Simulation summary

C_Ga near the Al2O3/GaN(0001) interface, interface 1 (Al2O3 on Ga-polar GaN(0001)), 1.3 Å into the GaN / TASK (remark: one site in one model; a metastable level in HSE06; includes a wider rearrangement of the stack; the same calculation in HSE06 missed its lab check) / thermodynamic charge-state transition energy (-1/-2) from the valence band top of GaN: 2.62 eV / thermodynamic charge-state transition energy (-2/-3) from the valence band top of GaN: 2.75 eV
an N vacancy with added F near the interface of Si3N4 on the polar faces of GaN, 1.5 Å into the amorphous Si3N4 from interface 1, the Ga face, (0001), of GaN against Si3N4 / r2SCAN meta-GGA (remark: one site in one model; a metastable level in HSE06; the glass itself may hold the carrier; the defect moves or rebonds away from this site; the same calculation in HSE06 missed its lab check) / thermodynamic charge-state transition energy (+2/+1) from the valence band top of GaN: 1.38 eV
oxygen vacancy near the SiO2/GaN(1-100) interface, d = 3.9 Å from interface 1 into a-SiO2, local coordination 2 × Si / r2SCAN meta-GGA (remark: one site in one model; a metastable level in HSE06; the same calculation in HSE06 missed its lab check) / thermodynamic charge-state transition energy (+2/+1) from the valence band top of GaN: 0.81 eV
an Al vacancy near the interface of pseudomorphic Al0.5Ga0.5N on GaN(0001), 1.0 Å into the Al0.5Ga0.5N from interface 2, the N face, (000-1), of GaN against Al0.5Ga0.5N, at a site bonded to 4 N / TASK (remark: one site in one model; one charge is only metastable; the defect moves or rebonds away from this site; not converged with the cell's size; the same calculation in HSE06 missed its lab check) / thermodynamic charge-state transition energy (+4/+3) from the valence band top of GaN: -0.59 eV